## NpRh2Ge2(1 0 0) slab (I4/mmm), 6.1 Å film
DFT (r2SCAN) results
remark: doubtful: the cell isn't fully relaxed
net moment: 0.9 μB per atom

## W3Ta3Al2 (Pmm2)
EAM (force field) results
elastic Debye temperature: 316.9 K

## GaAlNSb (Cc), neutral N vacancy, 40-atom cell
DFT (r2SCAN) results
mean outward shift of the defect site's first shell of neighbours: 0.067 Å
largest shift of a host atom: 0.436 Å

## MoO3 (Pnna), neutral O vacancy (next to 1 Mo), 32-atom cell
hybrid DFT (HSE06) results
computed widest gap near the Fermi level: 2.704 eV
computed gap between filled and empty levels: 0.000 eV
lab value: undoped MoO3 (Pnma): optical gap = 3.05 eV (direct edge, optical spectra)

## Zr2TaSe5Te (P1)
rVV10 results
density of states within about 0.4 eV of the Fermi level: 0.397 states/eV per atom

## ZrGeSSe3 (Cmc21), Ta dopant on a Zr site, 1 in 6
rVV10 results
remark: doubtful
substitution energy: 2.3 eV

## GaAlSb2(1 1 0) slab (I-42d), 13.0 Å film
hybrid DFT (HSE06) results
ionization potential: 5.0 eV

## YCo2Zn (R3m), neutral Zn vacancy, 32-atom cell
DFT-PBEsol results
density of states within about 0.4 eV of the Fermi level: 0.990 states/eV per atom
spin polarisation near the Fermi level: -28.83 %
net spin moment of the cell: 17.26 μB
largest spin moment on one atom: 1.304 μB

## Hf2S3Te, ultrathin sheet
optB88-vdW results
remark: doubtful
ionization potential: 5.3 eV

## WHg2TlF6(0 1 0) slab (Immm), 7.8 Å film
r2SCAN+SOC results
work function: 3.9 eV

## wurtzstannite Cu2ZnSnS4
DFT (LDA) results
computed widest gap near the Fermi level: 0.539 eV
computed gap between filled and empty levels: 0.018 eV

## NiAu2Zn3(1 1 0) slab (P4/mmm), 8.5 Å film
DFT (r2SCAN) results
work function: 4.9 eV

## Al8Si (I4/mmm), (101) surface, 14.4 Å film
r2SCAN+rVV10 results
work function: 4.3 eV

## Mg4Se2IBr3 (Cm)
PET-OMAD-S+D3(BJ) (machine-learned potential) results
energy of formation: -1.5 eV per atom

## palmierite-type Ba3Nb2O8, As dopant on an O site (2-fold site), 1 in 16
DFT (r2SCAN) results
computed widest gap near the Fermi level: 2.827 eV
computed gap between filled and empty levels: 0.000 eV

## Ca2ZnGa4Al3 (P-4m2), neutral Ca vacancy, 30-atom cell, from the pure elements
hybrid DFT (HSE06) results
remark: doubtful: it includes the strain energy of another functional's geometry
defect formation energy: 2.5 eV